Calculated properties

Within rev-vdW-DF2 with HSE06 band edges, phosphorus at the nitrogen position (PN) in BN (space group #216) (each chemical potential set to the energy per atom of the pure element) (remark: not converged with the cell's size; not checked against measurements) is found to have a formation energy (EF = Eg/2) of 7.02 eV and an energetically most favorable charge state, Fermi level halfway between VBM and CBM of 0.00 e. Selenium at the oxygen position (SeO) in zinc oxide (ZnO) (each chemical potential set to the energy per atom of the pure element) was studied in rev-vdW-DF2 with HSE06 band edges (remark: not checked against measurements), where its formation energy (EF = Eg/2) equals 3.18 eV and its energetically most favorable charge state, Fermi level halfway between VBM and CBM equals 0.00 e. Tungsten at the titanium position (WTi) in rutile TiO₂ (each chemical potential set to the energy per atom of the pure element) was studied in r2SCAN with HSE06 band edges (remark: not checked against measurements), where its formation energy (EF = Eg/2) equals 1.51 eV and its energetically most favorable charge state, Fermi level halfway between VBM and CBM equals 2 e. Within rev-vdW-DF2 with HSE06 band edges, sulfur at the oxygen position (SO) in α-TeO₂ (space group #92) (each chemical potential set to the energy per atom of the pure element) (remark: not checked against measurements) is found to have a formation energy (EF = Eg/2) of 2.60 eV and an energetically most favorable charge state, Fermi level halfway between VBM and CBM of 0.00 e.